First-principles data

crystal & space group & theory & remark & formation energy [eV atom⁻¹] \\
\hline
Ni$_{3}$Fe$_{3}$Sb$_{2}$As & P$\bar{6}$, No. 174 & HSE & not the ground state & -0.14 \\
LaAgTe$_{2}$ & R$\bar{3}$m, No. 166 & RPA@r²SCAN & - & -1.02 \\
Hf$_{3}$Ba$_{4}$O$_{10}$ & I4/mmm, No. 139 & r²SCAN & - & -3.56 \\
lanthanum yttrium sulfide (LaYS$_{3}$) & Cmcm, No. 63 & rev-vdW-DF2 & - & -2.38 \\
ScInN2 & Pmm2 & DFT-LDA & doubtful: it includes the strain energy of another functional's geometry & -1.12 \\
GaIn$_{3}$Te$_{2}$S$_{2}$ & Cm, No. 8 & r²SCAN+D3(BJ) & - & -0.56 \\
TaRuRhGa & F-43m & TPSS & - & -0.53 \\
Mg4Zn4S5Se3 & R3m & optPBE-vdW & doubtful: it includes the strain energy of another functional's geometry & -1.15 \\
CdMgBa$_{4}$ & P4/mmm, No. 123 & SevenNet-0 (machine-learned potential) & - & -0.20 \\
Ti4Cr4CN3 & I4mm & r²SCAN+rVV10 & - & -1.08 \\
Li6AsBi & P-6m2 & HSE & - & -0.69 \\
arsenopyrite-type RuSbTe & P2$_{1}$/c, No. 14 & vdW-DF3-opt2 & doubtful: it includes the strain energy of another functional's geometry & -0.29 \\